Calculated properties

Crystal, Space group, Functional, Result, experiment
KAu2F7, C2/c, HSE06 hybrid DFT, theoretical band gap Eg 4.1 eV, -
MgTi2S4, C2/m, r2SCAN meta-GGA, stiffness coefficient c44 52.9 GPa; stiffness coefficient c55 49.1 GPa; stiffness coefficient c66 32.3 GPa; stiffness coefficient c15 -1.6 GPa; stiffness coefficient c25 1.6 GPa; stiffness coefficient c35 -4.8 GPa, -
K2Bi8S13, C2/m, r²SCAN+rVV10, distance to the convex hull 0.0 meV/atom; atomization energy per atom 3.33 eV per atom; theoretical density 5.85 g/cm³; E_form (SOC) -0.517 eV per atom, -
Mg2NiCuGa4, Amm2, r2SCAN meta-GGA, V/N 16 Å^3/atom, -
K4U3O10, Cmmm, r²SCAN+U, theoretical lowest direct bandgap 1.37 eV; theoretical band gap with SOC 1.07 eV, -
Zr4GeSi3, Pm, r2SCAN meta-GGA, "unscreened Drude plasma energy 2.66 eV; lowest plasmon energy ħω_pl 18.00 eV; solar absorptance αs (opaque) 46 %; T_lum (film thickness 10 nm) 28 %; hyperbolic bandwidth 0.00 eV; mean ε2 over 800–2500 nm (interband only, no Drude term) 40", -
Na2Ni3F8, C2/m, r²SCAN+U, Ni–F nearest-neighbor distance 1.98 angstrom; Na–F nearest-neighbor distance 2.24 angstrom, -
shandite-type Rh3Pb2S2, -, r2SCAN meta-GGA, modulus of elasticity in shear 45.2 GPa; elastic modulus (E) 117 GPa; Poisson's ratio 0.30; theoretical density 9.82 g/cm³; bulk modulus under hydrostatic loading 94.6 GPa; universal anisotropy factor AU 0.07, "density 10.08 g/cm³ (rhombohedral, calculated from X-ray cell)"